DFT results

W3O8 (Pbam) by r²SCAN+rVV10//rev-vdW-DF2 (remark: not checked against measurements) → formation enthalpy -2.29 eV per atom; vs experiment: W3O8 (phase not stated): formation enthalpy = -2270 kJ/mol, or -2.14 eV/atom
slab model of the tetragonal Hf0.5Zr0.5O2 (101) surface (P42/nmc, free-standing, 5 cation layers), indexed on a 3.6 × 3.6 × 5.2 Å cell, Hf and Zr in alternate planes, with 4 × (O replaced by NH) on each face per 45 Å² cell by r²SCAN+rVV10 (remark: not checked against measurements; sensitive to the arrangement of H) → mean QTAIM charge of the cations in cation plane 1 from the surface with the higher vacuum level 2.59 e, mean QTAIM charge of the cations in cation plane 2 from the surface with the higher vacuum level 2.69 e, mean QTAIM charge of the cations in cation plane 3 from the surface with the higher vacuum level 2.68 e, mean QTAIM charge of the cations in cation plane 4 from the surface with the higher vacuum level 2.63 e, mean QTAIM charge of the cations in cation plane 5 from the surface with the higher vacuum level 2.55 e